First-principles data

r²SCAN+rVV10 run on C6H11O5N (P1) finished: average electron effective mass = 5.80 m₀
r²SCAN+rVV10 run on Rb2Tl2PbBr6 (C2/m) finished: average electron effective mass = 0.52 m₀
r²SCAN+rVV10 run on Ag4BiF7 (C2/m) finished: average electron effective mass = 1.00 m₀
r2SCAN meta-GGA run on cubic BN (boron nitride) (F4̄3m, No. 216) finished: average electron effective mass = 0.38 m₀
r²SCAN+rVV10 run on rhombohedral PtSe₂ (platinum diselenide) (R3̄m, No. 166) finished: average electron effective mass = 0.40 m₀
r²SCAN+rVV10 run on C12H12AgN3O5 (P-1) finished: average electron effective mass = 7.80 m₀
r2SCAN meta-GGA run on stillwellite-type PrGeBO₅ (P3₁, No. 144) finished: average electron effective mass = 0.54 m₀
r²SCAN+rVV10 run on rhombohedral CaCdSbI (R3̄m, No. 166) finished: average electron effective mass = 0.17 m₀
r²SCAN+rVV10 run on YAtBr2 (C2/m) finished: average electron effective mass = 0.89 m₀
r²SCAN+rVV10 run on monoclinic CsAcSnS₄ (P2₁/m, No. 11) finished: average electron effective mass = 0.83 m₀
r2SCAN meta-GGA run on monoclinic CsInP₂O₇ (cesium indium pyrophosphate) (P2₁/c, No. 14) finished: average electron effective mass = 0.51 m₀
r²SCAN+rVV10 run on triclinic C₁₆H₄F₁₀N₄ (P1̄, No. 2) finished: average electron effective mass = 3.80 m₀
r2SCAN meta-GGA run on orthorhombic CaAgScSe₃ (Cmcm, No. 63) finished: average electron effective mass = 0.93 m₀
r2SCAN meta-GGA run on RbBa2BiO5 (Immm) finished: average electron effective mass = 0.87 m₀
r2SCAN meta-GGA run on LiTaO3 (Pnma) finished: average electron effective mass = 1.10 m₀
r²SCAN+U+rVV10 run on monoclinic CrF₄ (chromium tetrafluoride) (C2/c, No. 15) finished: average electron effective mass = 40.00 m₀
r²SCAN+rVV10 run on triclinic C₁₂H₁₈N₈O₆ (P1̄, No. 2) finished: average electron effective mass = 7.70 m₀
r²SCAN+U run on rhombohedral Y₃MoO₆ (R3̄, No. 148) finished: average electron effective mass = 0.54 m₀
r²SCAN+U run on tetragonal SnVSbO₆ (P4₂nm, No. 102) finished: average electron effective mass = 0.36 m₀
r²SCAN+rVV10 run on triclinic Ag₂CuRhCl₆ (P1, No. 1) finished: average electron effective mass = 1.30 m₀
r2SCAN meta-GGA run on orthorhombic CsCdP₃O₉ (Pnma, No. 62) finished: average electron effective mass = 0.53 m₀
r²SCAN+rVV10 run on triclinic C₂₀H₁₆Br₂CuN₈S₂ (P1̄, No. 2) finished: average electron effective mass = 9.50 m₀
r2SCAN meta-GGA run on monoclinic TlCrAsO₆ (C2, No. 5) finished: average electron effective mass = 2.00 m₀
r2SCAN meta-GGA run on triclinic Ca(PF₆)F (P1̄, No. 2) finished: average electron effective mass = 0.67 m₀